Computed values

Ag₂AuZnGa (P2₁/m); DFT-r2SCAN; DOS at the Fermi level (SOC included): 0.27 per eV per atom
Ti3Pd2Pt (P4/mmm); DFT-r2SCAN; DOS at the Fermi level (SOC included): 0.73 per eV per atom